When RbCrTe2 in P-3m1 is calculated with r²SCAN+rVV10, the density of states effective mass for electrons is 4.8 mₑ, the effective conduction band density of states (300 K) is 2.7e+20 cm⁻³, the splitting between the lowest CB and the next like-spin CB is 0.20 eV, the mh is 0.84 mₑ, the DOS effective mass m*_DOS (holes) is 1.7 mₑ and the effective DOS Nv (T = 300 K) is 5.8e+19 cm⁻³.